Within r2SCAN+rVV10 in VASP, Ti(NMe2)4 adsorbed on hydroxylated β-Ga2O3(010), with 5.8 terminal OH and 5.8 bridging OH per nm² (molecularly adsorbed at 0.73 per nm²) (remark: not checked against measurements; partly dissociated, with a bond stretched by over 18%; at best metastable, as a reacted form is lower in r2SCAN+rVV10) is found to have a ΔE_ads (negative means binding) of -1.38 eV.
gaseous SnCl4(OH2) (name: aquatetrachlorotin) was studied in binary-encounter-Bethe (BEB) theory on G0W0 levels//ωB97X-D3(BJ) (remark: not checked against measurements), where its E(σ_max) for electron-impact ionization equals 70 eV.
gaseous MoH2Cl4 (name: tetrachlorodihydridomolybdenum) was studied in G0W0@ωB97X-D3(BJ)//ωB97X-D3(BJ) (remark: not checked against measurements), where its binding energy of occupied level 13, counted from the highest, with levels of like energy grouped equals 25.7 eV.
the protonolysis reaction GeH2Cl2(g) + H2(g) → GeH3Cl(g) + HCl(g) was studied in ωB97X-D3(BJ), where its length of the first reactant's germanium–chlorine bond undergoing reaction equals 2.14 Å, its Mayer bond order (MBO) of the reactive Ge–Cl bond in the first reactant equals 1.05, its Hirshfeld stockholder charge of the first reactant's germanium atom equals 0.38 e, its H-H bond length (reacting bond, second reactant) equals 0.76 Å and its MBO(H–H) for the reacting bond in the second reactant equals 1.00.
Within r2SCAN on r2SCAN+rVV10 geometries, a C atom (bonded to 3 H and N; one of 6 alike) of intact adsorbed Ga(NMe2)3 on hydroxylated alpha-phase Al2O3 (0001) with 15.3 × 10¹⁴ bridging OH groups per cm² (adsorption density 0.73 nm⁻²) is found to have a Bader atomic charge q(C) in the electronic ground state of 0.39 e, a Bader charge on C in the core-hole state, including the charge of the hole of -0.77 e, a Bader electron gain ΔN of the adsorbate in response to core ionization (overestimates the transferred charge) of 0.10 and a range of initial-state C 1s core-level shifts among like atoms (max − min) of 0.55 eV.
Within HSE06 on r2SCAN geometries, C-doped GaAlAs2 (P-4m2, 3.12% of As sites substituted, 6.8×10²⁰ cm⁻³) (ordered-alloy model without spin-orbit coupling, periodic arrangement of neutral dopant atoms, undoped bulk r2SCAN cell dimensions) (remark: not checked against measurements) is found to have a height of the zone-center valley above the bottom of the conduction band in the pure host of 0.051 eV, a Γ-valley energy relative to the conduction band edge (doped minus undoped) of -0.069 eV, a height of the conduction valley at 0.94 of the Γ-to-M distance above the conduction band minimum in the pristine host of 0.254 eV and a doping-induced change in the separation from the CB minimum of the conduction valley at 0.94 along Γ→M of 0.029 eV.
Within DFT-r2SCAN, Mg-doped tetragonal (P42/nmc) Hf0.5Zr0.5O2 with Mg on 6.25% of cation sites and compensating vacancies on 3.12% of O sites (epitaxially strained to the (001) plane of the polar phase at -2% biaxial strain, in its own lowest-energy orientation, single Hf15Zr15Mg2O62 SQS) (remark: the same calculation in r2SCAN+rVV10 missed its lab check) is found to have an energy difference from the polar Pca2_1 film, E − E_film(Pca2_1) of -3.8 meV per formula unit.
the F-43m GaSb host with silicon incorporated at 1.56% of the gallium lattice positions (2.7×10²⁰ cm⁻³) (neutral dopants in a periodic supercell, lattice constants fixed at the undoped r2SCAN+rVV10 values, without SOC) was studied in LAK on r2SCAN geometries (remark: not checked against measurements), where its impurity scattering potential for electrons (rms matrix element times cell volume) at q = 0.89 Å⁻¹ and 0.18 eV from the conduction band edge equals 140 eV Å³.